Q: What does PBEsol give for a neutral La interstitial in MgLa2Rh4Si3 [P-4m2] (30-atom cell)?
A: The density of states N(E) averaged over approximately E_F ± 0.4 eV is 0.528 states/eV per atom.

Q: What does r2SCAN give for Al₅Ag₃ (110) [P4/mmm, No. 123] (8.1 Å thick)?
A: The surface energy γ is 1.1 J/m².

Q: What does r2SCAN+D3(BJ) give for the neutral Sr(Ra) defect in Sr₂RaS₃ [P3̄m1, No. 164] (24-atom cell, μ_i = μ_i(pure element))?
A: The defect formation enthalpy ΔH_f is -0.3 eV.

Task: estimate the r2SCAN result for the Zn(Pd) defect in CuPd₂Sc [P4/mmm, No. 123] (1-in-16 replacement).
Answer: ΔE_sub 2.0 eV

Task: estimate the PBEsol+DMFT result for a (101̄1)-cut slab of In₂Ti₃ (~8 Å thick ({411} of the parent cubic lattice), outermost In replaced by Tl).
Answer: largest persistent d-electron local moment in the paramagnet 0.627 Bohr magnetons, maximum equal-time d-shell moment 1.765 Bohr magnetons and quasi-particle mass in units of the bare band mass 1.467

Task: estimate the LDA result for the Cd(Ag) defect in B11 AgTi [P4/nmm, No. 129] (1-in-16 replacement).
Answer: density of states N(E) averaged over approximately E_F ± 0.4 eV 0.633 states/eV per atom

Q: What does HSE06 give for La₈SiBi₅ [I4̄, No. 82]?
A: The density of states N(E) averaged over approximately E_F ± 0.4 eV is 0.794 states/eV per atom.

Q: What does LDA give for AlInS₂ [C2/m, No. 12] (remark: without LO-TO splitting)?
A: The highest phonon wavenumber at q = 0 (without LO–TO splitting) is 530 cm-1.

Q: What does HISS give for Al₂Y₆C (111) [Fm3̄m, No. 225] (11.1 Å thick)?
A: The workfunction is 3.7 eV.

Q: What does PBEsol give for the Bi(Te) defect (site 2 of 2) in Ag₂SrBaTe₂F₂ [P4mm, No. 99] (1-in-8 replacement) (remark: doubtful)?
A: The total magnetic moment per cell is 0.332 Bohr magnetons and the maximum site-projected spin moment is 0.070 Bohr magnetons.

Q: What does PBEsol+D3 give for the Sn(Ga) defect in AlGaCaS₄ [C2/c, No. 15] (1-in-6 replacement) (remark: doubtful: it includes the strain energy of another functional's geometry)?
A: The ΔE_sub is 1.5 eV.

Task: estimate the mBEEF result for NiCoFe₂Sn₄Zr₄ [P4, No. 75].
Answer: net magnetization 0.2 Bohr magnetons per atom

Q: What does GAM give for SnVO₄ (110) [I4₁md, No. 109] (9.2 Å thick)?
A: The density of states N(E) averaged over approximately E_F ± 0.2 eV is 0.304 states/eV per atom, the spin polarization ratio near the Fermi energy is 92.38 % and the maximum site-projected spin moment is 1.459 Bohr magnetons.

Q: What does PBEsol+DMFT give for vanadium(IV) oxide(R)?
A: The largest persistent d-electron local moment in the paramagnet is 0.642 Bohr magnetons and the maximum equal-time d-shell moment is 1.573 Bohr magnetons.

Task: estimate the PBEsol result for MnCr2Se4 [P-1].
Answer: calculated energy gap between occupied and unoccupied states 0.080 eV

Task: estimate the PBEsol result for zinc-blende MgSe [F-43m].
Answer: electron effective mass 0.18 m₀